r2SCAN predicts that a substitutional Sr impurity at the Hf site in monoclinic hafnium dioxide (total magnetic moment 2 μB for q = +2 and 1 μB for q = +1, metastable configuration at q = +1) (remark: one charge would lose its carrier to a band; such values missed their lab check) has an effective phonon energy (charge +2, along the +2/+1 configuration coordinate) of 26 meV, a relaxation energy (charge +1, from the geometry of charge +2) of 1.01 eV, a Huang Rhys factor (charge +1, from the geometry of charge +2) of 26, an effective phonon energy (charge +1, along the +2/+1 configuration coordinate) of 32 meV and an emission width at 0 K (electron capture at charge +2) of 0.43 eV.